At the r2SCAN + a Boltzmann size-effect model level, MgAu<sub>2</sub>Ga [P6<sub>3</sub>/mmc] (monocrystalline with (11-20) top facet, current flow along [1-100], zero surface specularity) (remark: not checked against measurements; its bulk resistivity comes from a calculation that missed its lab check) shows an electrical resistivity as a 5 nm thin film at 295 K of 14.1 μΩ-cm, an electrical resistivity as a 10 nm thin film at 295 K of 11.0 μΩ-cm and an electrical resistivity as a 20 nm thin film at 295 K of 9.04 μΩ-cm.
At the r2SCAN + a Boltzmann size-effect model level, tetragonal tungsten silicide (monocrystalline with (001) top facet, current flow along [100], zero surface specularity) (remark: not checked against measurements; its bulk resistivity comes from a calculation that missed its lab check) shows an electrical resistivity as a 5 nm thin film at 295 K of 23.3 μΩ-cm, an electrical resistivity as a 10 nm thin film at 295 K of 18.9 μΩ-cm and an electrical resistivity as a 20 nm thin film at 295 K of 16.4 μΩ-cm.
At the r2SCAN+SOC + a Boltzmann size-effect model level, C15 Al<sub>2</sub>Y (orientation-averaged, single crystal, diffuse surface scattering (p = 0)) (remark: not checked against measurements; its bulk resistivity comes from a calculation that missed its lab check) shows an electrical resistivity as a 5 nm thin film at 295 K of 46.6 μΩ-cm, an electrical resistivity as a 10 nm thin film at 295 K of 37.4 μΩ-cm, an electrical resistivity as a 20 nm thin film at 295 K of 32.6 μΩ-cm and an electrical resistivity as a 50 nm thin film at 295 K of 29.8 μΩ-cm.
According to r2SCAN + a Boltzmann size-effect model, L21 Ni<sub>2</sub>ZnGe (J ⟂ [10-1] within the (111) surface plane, single crystal, Fuchs-Sondheimer-type diffuse surfaces with p = 0) (remark: not checked against measurements; its bulk resistivity comes from a calculation that missed its lab check) has an electrical resistivity as a 5 nm thin film at 295 K of 21.8 μΩ-cm, an electrical resistivity as a 10 nm thin film at 295 K of 18.0 μΩ-cm and an electrical resistivity as a 20 nm thin film at 295 K of 16.0 μΩ-cm.
At the r2SCAN + a Boltzmann size-effect model level, L10 PdZn [P4/mmm] ((110) top surface, current in that plane and perpendicular to [001], single crystal with fully diffuse surfaces) (remark: not checked against measurements; its bulk resistivity comes from a calculation that missed its lab check) shows an electrical resistivity as a 5 nm thin film at 295 K of 9.46 μΩ-cm, an electrical resistivity as a 10 nm thin film at 295 K of 7.34 μΩ-cm and an electrical resistivity as a 20 nm thin film at 295 K of 6.12 μΩ-cm.
At the r2SCAN + a Boltzmann size-effect model level, CrB-type tantalum monoboride (monocrystalline with (110) top facet, current flow along [001], zero surface specularity) (remark: not checked against measurements; its bulk resistivity comes from a calculation that missed its lab check) shows an electrical resistivity as a 5 nm thin film at 295 K of 20.5 μΩ-cm, an electrical resistivity as a 10 nm thin film at 295 K of 14.4 μΩ-cm and an electrical resistivity as a 20 nm thin film at 295 K of 11.1 μΩ-cm.
At the r2SCAN + a Boltzmann size-effect model level, Cu<sub>3</sub>Al [Pmmn] ((010) top surface, current along [100], single crystal, fully diffuse surfaces, setting with a < b) (remark: not checked against measurements; its bulk resistivity comes from a calculation that missed its lab check) shows an electrical resistivity as a 5 nm thin film at 295 K of 11.8 μΩ-cm, an electrical resistivity as a 10 nm thin film at 295 K of 7.72 μΩ-cm and an electrical resistivity as a 20 nm thin film at 295 K of 5.54 μΩ-cm.
According to RPBE + a Boltzmann size-effect model, TiRe [Pm-3m] (averaged over orientations, single crystal with fully diffuse surfaces) (remark: not checked against measurements; its bulk resistivity comes from a calculation that missed its lab check) has an electrical resistivity as a 5 nm thin film at 295 K of 12.9 μΩ-cm, an electrical resistivity as a 10 nm thin film at 295 K of 9.84 μΩ-cm, an electrical resistivity as a 20 nm thin film at 295 K of 8.21 μΩ-cm and an electrical resistivity as a 50 nm thin film at 295 K of 7.24 μΩ-cm.
At the r2SCAN + a Boltzmann size-effect model level, B2 PdCu [Pm-3m] ((110) top surface, current in that plane and perpendicular to [001], single crystal with fully diffuse surfaces) (remark: not checked against measurements; its bulk resistivity comes from a calculation that missed its lab check) shows an electrical resistivity as a 5 nm thin film at 295 K of 7.40 μΩ-cm, an electrical resistivity as a 10 nm thin film at 295 K of 5.73 μΩ-cm and an electrical resistivity as a 20 nm thin film at 295 K of 4.77 μΩ-cm.
At the r2SCAN + a Boltzmann size-effect model level, Cu3Au-type PdCu<sub>3</sub> (J ⟂ [001] within the (110) surface plane, single crystal, Fuchs-Sondheimer-type diffuse surfaces with p = 0) (remark: not checked against measurements; its bulk resistivity comes from a calculation that missed its lab check) shows an electrical resistivity as a 5 nm thin film at 295 K of 13.2 μΩ-cm, an electrical resistivity as a 10 nm thin film at 295 K of 8.06 μΩ-cm and an electrical resistivity as a 20 nm thin film at 295 K of 5.36 μΩ-cm.
At the r2SCAN + a Boltzmann size-effect model level, H-phase Ti<sub>2</sub>AlN (monocrystalline with (10-10) top facet, current flow along [-12-10], zero surface specularity) (remark: not checked against measurements; its bulk resistivity comes from a calculation that missed its lab check) shows an electrical resistivity as a 5 nm thin film at 295 K of 28.8 μΩ-cm, an electrical resistivity as a 10 nm thin film at 295 K of 22.5 μΩ-cm and an electrical resistivity as a 20 nm thin film at 295 K of 19.0 μΩ-cm.
According to r2SCAN + a Boltzmann size-effect model, D022 VNi3 [I4/mmm] ((111) top surface, current along [1-10], single crystal with fully diffuse surfaces) (remark: not checked against measurements; its bulk resistivity comes from a calculation that missed its lab check) has an electrical resistivity as a 5 nm thin film at 295 K of 28.7 μΩ-cm, an electrical resistivity as a 10 nm thin film at 295 K of 21.3 μΩ-cm and an electrical resistivity as a 20 nm thin film at 295 K of 17.4 μΩ-cm.
According to RPBE + a Boltzmann size-effect model, iridium (orientation-averaged, single crystal, diffuse surface scattering (p = 0)) has an electrical resistivity as a 5 nm thin film at 295 K of 8.65 μΩ-cm, an electrical resistivity as a 10 nm thin film at 295 K of 6.82 μΩ-cm, an electrical resistivity as a 20 nm thin film at 295 K of 5.88 μΩ-cm and an electrical resistivity as a 50 nm thin film at 295 K of 5.33 μΩ-cm.
According to r2SCAN+SOC + a Boltzmann size-effect model, CaRh<sub>2</sub>Ge<sub>2</sub> [I4/mmm] (orientation-averaged, single crystal, diffuse surface scattering (p = 0)) (remark: not checked against measurements; its bulk resistivity comes from a calculation that missed its lab check) has an electrical resistivity as a 5 nm thin film at 295 K of 32.2 μΩ-cm, an electrical resistivity as a 10 nm thin film at 295 K of 23.6 μΩ-cm, an electrical resistivity as a 20 nm thin film at 295 K of 18.9 μΩ-cm and an electrical resistivity as a 50 nm thin film at 295 K of 15.9 μΩ-cm.
According to PBEsol + a Boltzmann size-effect model, B19 MoRh [Pmma] ((010) top surface, current in that plane and perpendicular to [100], single crystal with fully diffuse surfaces) (remark: not checked against measurements; its bulk resistivity comes from a calculation that missed its lab check; the lattice has imaginary phonons at 295 K in one or more functionals) has an electrical resistivity as a 5 nm thin film at 295 K of 18.1 μΩ-cm, an electrical resistivity as a 10 nm thin film at 295 K of 14.6 μΩ-cm and an electrical resistivity as a 20 nm thin film at 295 K of 12.8 μΩ-cm.
According to r2SCAN + a Boltzmann size-effect model, Pd<sub>5</sub>AgP [P4/mmm] (J ⟂ [1-10] within the (110) surface plane, single crystal, Fuchs-Sondheimer-type diffuse surfaces with p = 0) (remark: not checked against measurements; its bulk resistivity comes from a calculation that missed its lab check) has an electrical resistivity as a 5 nm thin film at 295 K of 25.2 μΩ-cm, an electrical resistivity as a 10 nm thin film at 295 K of 18.2 μΩ-cm and an electrical resistivity as a 20 nm thin film at 295 K of 14.3 μΩ-cm.